Calculated properties

1. PtIr2 (P-3m1): r2SCAN+rVV10 calculated band gap 0.0 eV